{"compound": "Ge3 S2 Se6 Zr1", "space_group": "P1, triclinic", "method": "PET-MAD-S 1.6 (machine-learned potential)", "remark": "doubtful: it includes the strain energy of another functional's geometry", "energy relative to the composition-weighted average of Zr₂SSe₃ and Ge₂SSe₃ in their P1̄ forms [meV atom⁻¹]": 59.52}